Simulation summary

* amorphous SiO₂ surface with an OH density of 4.1 nm⁻², bis(ethylcyclopentadienyl)ruthenium adsorbed on a full inhibitor layer of phenol (bound by phenol + OH* → C6H5O* + H2O; 4.1 per nm²), A = 1.45 nm², P = 10 Pa: transition-state theory on optB88-vdW//r²SCAN+rVV10 (remark: not checked against measurements; one patch of a glass that a learned potential made; the slab has a lower form; with estimated vibrations) log10 of the equilibrium fractional coverage by the intact molecule, ignoring reactions (250 °C) -4.0
* Cu(111) (clean surface), isopropoxodimethylaluminium adsorbed on a full inhibitor layer of acetylacetone (enol) (bound by Hacac → C5H7O2* + ½ H2; 2.7 per nm²), A = 1.48 nm², P = 10 Pa: transition-state theory on optB88-vdW//r²SCAN+rVV10 (remark: not checked against measurements; the inhibitors move aside, over an unknown barrier; with estimated vibrations) log10 of the equilibrium fractional coverage by the intact molecule, ignoring reactions (250 °C) -1.1
* a-HfO₂ with 6.7 F/nm², HfCl4 adsorbed on a full inhibitor layer of aniline (bound by aniline → aniline*; 3.3 per nm²), less one molecule per cell,, A = 1.19 nm², P = 10 Pa: transition-state theory on rev-vdW-DF2//r²SCAN+rVV10 (remark: not checked against measurements; it binds more strongly between the inhibitors; one patch of a glass that a learned potential made; the slab has a lower form; with estimated vibrations) log10 of the equilibrium fractional coverage by the intact molecule, ignoring reactions (250 °C) -4.6
* bare TiN(100), tricarbonyl(trimethylenemethane)ruthenium adsorbed on a full inhibitor layer of p-toluidine (bound by toluidine → C7H8N* + ½ H2; 5.6 per nm²), less one molecule per cell,, 1.78 nm² cell, gas at 10 Pa: transition-state theory on optB88-vdW//r²SCAN+rVV10 (remark: not checked against measurements; its electronic state is in doubt; with estimated vibrations) log10 of the equilibrium fractional coverage by the intact molecule, ignoring reactions (250 °C) -8.5
* Mo(110) (clean surface), MoO2Cl2 adsorbed on a full inhibitor layer of iodoethane (bound by EtI → C2H5* + I*; 2.6 per nm²), less one molecule per cell,, A = 1.54 nm², P = 10 Pa: transition-state theory on optB88-vdW//r²SCAN+rVV10 (remark: not checked against measurements; its electronic state is in doubt; with estimated vibrations) log10 of the equilibrium fractional coverage by the intact molecule, ignoring reactions (400 °C) 0.0
* amorphous Si2N2O with 1.7 NH2, 3.4 OH and 3.4 NH per nm², tetrakis(dimethylamido)hafnium adsorbed on a full inhibitor layer of (dimethylamino)trimethylsilane (bound by SiMe3(NMe2) + H* → SiC3H9* + C2H7N; 2.5 per nm²), 1.18 nm² cell, gas at 10 Pa: transition-state theory on HSE06-D3(BJ)//r²SCAN+rVV10 (remark: not checked against measurements; one patch of a glass that a learned potential made; the slab has a lower form; with estimated vibrations) log10 of the equilibrium fractional coverage by the intact molecule, ignoring reactions (250 °C) -9.3
* amorphous Si3N4 with 4.3 NH2 and 4.3 NH per nm², Mo(C6H6)2 adsorbed on a full inhibitor layer of acetylacetone (enol) (bound by Hacac + NH2* → C5H7O2* + NH3; 3.4 per nm²), less one molecule per cell,, 1.16 nm² cell, gas at 10 Pa: transition-state theory on r²SCAN+rVV10 (remark: not checked against measurements; a structure isn't fully relaxed; one patch of a glass that a learned potential made; the slab has a lower form; with estimated vibrations) log10 of the equilibrium fractional coverage by the intact molecule, ignoring reactions (250 °C) -6.7
* a-Al₂O₃ (7.2 OH/nm²) bearing O-Co(C₅H₅)* formed by O-H* + Cp2Co → O-Co(C₅H₅)* + CpH, H2 adsorbed, A = 1.11 nm², P = 10 Pa: transition-state theory on rev-vdW-DF2//r²SCAN+rVV10 (remark: not checked against measurements; includes a rearrangement of the surface; its electronic state is in doubt; one patch of a glass that a learned potential made; the precursor's own reaction is doubtful; the slab has a lower form) log10 of the equilibrium fractional coverage by the intact molecule, ignoring reactions (250 °C) -10.0
* amorphous MoO₃ with 4.1 × 10¹⁴ OH/cm² (model of Mo native oxide), tetrakis(dimethylamido)hafnium adsorbed on a full inhibitor layer of bis(dimethylamino)dimethylsilane (bound by SiMe2(NMe2)2 + H* → SiC4H12N* + C2H7N; 2.0 per nm²), A = 1.46 nm², P = 10 Pa: transition-state theory on r²SCAN+rVV10 (remark: not checked against measurements; one patch of a glass that a learned potential made; with estimated vibrations) log10 of the equilibrium fractional coverage by the intact molecule, ignoring reactions (250 °C) -5.3
* Cu2O(100) with 5.6 bridging OH per nm² (a model of copper's native oxide), carrying the product of O-H* + MoF6 → O-MoF5* + HF, H2 adsorbed, 1.43 nm² cell, gas at 10 Pa: transition-state theory on HSE06-D3(BJ)//r²SCAN+rVV10 (remark: not checked against measurements; its electronic state is in doubt; the precursor's own reaction is doubtful) log10 of the equilibrium fractional coverage by the intact molecule, ignoring reactions (250 °C) -7.4
* bare Ru(0001), dicobalt hexacarbonyl tert-butylacetylene adsorbed on a full inhibitor layer of aniline (bound by aniline → C6H6N* + ½ H2; 1.9 per nm²), less one molecule per cell,, 1.57 nm² cell, gas at 10 Pa: transition-state theory on rev-vdW-DF2//r²SCAN+rVV10 (remark: not checked against measurements; with estimated vibrations) log10 of the equilibrium fractional coverage by the intact molecule, ignoring reactions (250 °C) 0.0
* Si(100)-(2×1):H with one H per dimer atom, H2 adsorbed on a full inhibitor layer of butylphosphonic acid (bound by BuPO3H2 + H* → PC4H10O3* + H2; 5.1 per nm²), A = 1.18 nm², P = 10 Pa: transition-state theory on optB88-vdW//r²SCAN+rVV10 (remark: r2SCAN+rVV10 missed its lab check on layers' densities and losses) log10 of the equilibrium fractional coverage by the intact molecule, ignoring reactions (250 °C) -6.8
* W(110) (clean surface), HfCl4 adsorbed on a full inhibitor layer of octylphosphonic acid (bound by OctPO3H2 → PC8H18O3* + ½ H2; 5.4 per nm²), less one molecule per cell,, A = 1.48 nm², P = 10 Pa: transition-state theory on optB88-vdW//r²SCAN+rVV10 (remark: not checked against measurements; the reference layer relaxed to a lower form; with estimated vibrations) log10 of the equilibrium fractional coverage by the intact molecule, ignoring reactions (250 °C) -8.6
* rutile SnO₂(110) with 4.7 nm⁻² terminal OH and 4.7 nm⁻² bridging OH, tetrakis(dimethylamido)hafnium adsorbed on a full inhibitor layer of (dimethylamino)trimethylsilane (bound by SiMe3(NMe2) + H* → SiC3H9* + C2H7N; 2.3 per nm²), A = 1.29 nm², P = 10 Pa: transition-state theory on HSE06-D3(BJ)//r²SCAN+rVV10 (remark: not checked against measurements; sensitive to the slab's thickness; with estimated vibrations) log10 of the equilibrium fractional coverage by the intact molecule, ignoring reactions (250 °C) -10.1
* Co(0001) (clean surface), bis(acetylacetonato)dicarbonylruthenium adsorbed, A = 1.47 nm², P = 10 Pa: transition-state theory on rev-vdW-DF2//r²SCAN+rVV10 (remark: this method missed its lab check on desorption; crowded by its periodic images; the adsorbed molecule has a nearly broken bond) log10 of the equilibrium fractional coverage by the intact molecule, ignoring reactions (250 °C) -0.1
* amorphous WO3 with 4.1 OH per nm² (a model of tungsten's native oxide), H2 adsorbed on a full inhibitor layer of butylphosphonic acid (bound by BuPO3H2 + OH* → PC4H10O3* + H2O; 1.4 per nm²), 1.46 nm² cell, gas at 10 Pa: transition-state theory on r²SCAN+rVV10 (remark: this method missed its lab check on layers' densities and losses; one patch of a glass that a learned potential made) log10 of the equilibrium fractional coverage by the intact molecule, ignoring reactions (250 °C) -8.1